Computed values

ZrSi3C4 in P3m1
functional: MACE-MPA-0 (machine-learned potential)
cell volume per atom: 12 Å³/atom

GaCuSSe in P3m1, under biaxial strain of +1% in the (11-20) plane
functional: PET-OMat-S (machine-learned potential)
cell volume per atom: 21 Å³/atom

wurtzite InSb
functional: DFT-PBE
remark: doubtful
c44: 15.57 GPa
Poisson's ratio (Hill): 0.293
Vickers hardness predicted by an empirical model: 2.699 GPa
longitudinal wave velocity of the polycrystalline aggregate: 3.357 km/s
speed of sound (shear waves, polycrystal): 1.816 km/s
Debye temperature derived from elastic moduli: 182.3 K
experiment: InSb (F-43m): Knoop hardness = 2.2 GPa, longitudinal speed of sound = 3.66 km/s (298 K), transverse speed of sound = 1.91 km/s (293 K), Debye temperature = 203 K; InSb (sphalerite, F-43m): Poisson's ratio = 0.27

intermetallic RhCoAl2 in P4/mmm
functional: r²SCAN+rVV10
remark: doubtful: it includes the strain energy of another functional's geometry
ΔEf: -0.9 eV per atom

HfNbTi2O8 (hafnium niobium titanium oxide) in Cm
functional: DFT-PBEsol
unit cell dimension a: 12.42 Å
lattice parameter b: 3.902 Å
unit-cell edge length c: 6.675 Å
ρ_calc: 5.317 g/cc
nearest-neighbor distance averaged over all atoms: 1.907 Å
β angle of the conventional unit cell: 107.1 deg

InGaTe2 (indium gallium telluride), two-dimensional (2D) nanosheet
functional: PBEsol+D3
theoretical electronic band gap: 1.5 eV

HfZrSe4 in Pmmn
functional: DFT (LDA)
ΔEf: -1.1 eV per atom

Sn2AsF in Pmn21, at 0.5 GPa
functional: rev-vdW-DF2
unit cell dimension a: 3.984 Å
lattice parameter b: 9.790 Å
unit-cell edge length c: 5.121 Å
ρ_calc: 5.510 g/cc
nearest-neighbor distance averaged over all atoms: 2.510 Å
shortest bond length from As to its first coordination sphere: 2.673 Å

SnGe (tin germanide) in F222, under biaxial strain of -3.6% in the (100) plane
functional: DFT-PBEsol
DOS near EF (about ±0.2 eV): 0.406 states/eV per atom
strain energy Es: 24.12 meV per atom
average in-plane stress (tensile positive): -4.851 GPa

LiOH in P4/nmm
functional: PBEsol+D3(BJ)-ATM
theoretical electronic band gap: 4.3 eV

CoSnS3 (cobalt tin sulfide) in R3c, moments aligned ferromagnetically
functional: DFT-PBE
magnetic moment per atom: 0.2 μB per atom

cristobalite-like GeSe2 in I-42d
functional: DFT (LDA)
conduction-band effective mass: 0.55 m_0

intermetallic ThIrGa in P-62m
functional: MACE-MPA-0 (machine-learned potential)
cell volume per atom: 21 Å³/atom

intermetallic Pt6Au5Zn in P-6m2, under biaxial strain of +0.8% in the (10-10) plane
functional: DFT-PBEsol
cell volume per atom: 16 Å³/atom

In2GaAlS6 (indium gallium aluminum sulfide) in R3
functional: DFT-PBEsol
conduction-band effective mass: 0.11 m_0

intermetallic Fe3Co in P4/mmm
functional: vdW-DF-C09
ΔEf: 0.0 eV per atom